Computed values

Task: estimate the CCSD(T)//PBE0-D3(BJ) result for the gas-phase reaction TeH(OEt) → TeH2 + MeCHO (remark: not checked against measurements).
Answer: enthalpy of reaction at 298 K 0.0 kJ mol⁻¹

Q: What does RPBE//r2SCAN+rVV10 give for the etch step (*NH)(*O)2SiF + HF(g) + HF(g) → (*O)2SiF2···*NH2 + HF(g) (HF adding across the Si-N back bond, with a second HF as the proton's relay; NH in place of one of the site's O neighbours) on hydroxylated (101) surface of α-cristobalite SiO$_2$ with 4.9 single silanol groups nm⁻² (1.63 nm² cell) (remark: not checked against measurements; a better way to the gas may need less)?
A: The desorption energy of the gaseous reaction product is 0.48 eV.